amorphous SiO2 with 4.1 OH per nm², reaction O-H* + Mo(PhEt)2 → O-Mo(PhEt)(PhEt·H)* (Mo(PhEt)2 = bis(ethylbenzene)molybdenum) at a full inhibitor layer of (dimethylamino)trimethylsilane (bound by SiMe3(NMe2) + H* → SiC3H9* + C2H7N; 2.8 per nm²), less one molecule per cell,, 1.45 nm² cell
functional: optB88-vdW//r²SCAN+rVV10
remark: not checked against measurements; a spectator ligand has slipped on or left its metal; from a constrained structure, not a true saddle; one patch of a glass that a learned potential made; the slab has a lower form
apparent barrier (transition state vs. separated reactants): 1.27 eV
E_TS − E_IS, with the adsorbed state as initial state (IS): 2.44 eV
shift of the transition-state energy by the inhibitor, inhibited less uninhibited surface, each at its best site: 1.77 eV

CHCHCHC adsorbed on Si-terminated C49-TiSi2(021) (axes a < c < b)
functional: optB88-vdW//rev-vdW-DF2
remark: the same calculation in rev-vdW-DF2 missed its lab check
reaction energy of formation from gaseous CH4 and gaseous H2: 4.35 eV